Simulation summary

Within r2SCAN, TcSi7O16 (P1) is found to have an enthalpy of formation of -2.7 eV/atom.
Within HSE06, the sodium niobium oxide NaNbO2 (P6_3/mmc) is found to have an enthalpy of formation of -2.3 eV/atom.
MgIr2Al intermetallic (Fm-3m) was studied in r2SCAN, where its enthalpy of formation equals -0.8 eV/atom.
Within r2SCAN+rVV10, the rubidium niobium arsenide Rb7NbAs4 (Pmn2_1) is found to have an enthalpy of formation of -0.6 eV/atom.